When YMgAgGa (space group F-43m) is calculated with r2SCAN, the partial DOS of Y 4d states at E_F per eV and Y atom is 0.58, the partial DOS of Ag 4d states at E_F per eV and Ag atom is 0.037, the partial DOS of Ga 4s states at E_F per eV and Ga atom is 0.014 and the partial DOS of Ga 4p states at E_F per eV and Ga atom is 0.34.

When Zr2AgIn2 (space group C2/m) is calculated with r2SCAN, the partial DOS of Zr 4d states at E_F per eV and Zr atom is 1.06, the partial DOS of Ag 4d states at E_F per eV and Ag atom is 0.069, the partial DOS of In 5s states at E_F per eV and In atom is 0.023 and the partial DOS of In 5p states at E_F per eV and In atom is 0.21.

When HfCrCo (space group Amm2) is calculated with r2SCAN, the partial DOS of Hf 5d states at E_F per eV and Hf atom is 0.60, the partial DOS of Cr 3d states at E_F per eV and Cr atom is 0.91 and the partial DOS of Co 3d states at E_F per eV and Co atom is 0.88.

We ran r2SCAN+rVV10 on Pd3VSe4 (space group P-43m) and found that its partial DOS of Pd 4d states at E_F per eV and Pd atom is 0.95, its partial DOS of V 3d states at E_F per eV and V atom is 1.15 and its partial DOS of Se 4p states at E_F per eV and Se atom is 0.83.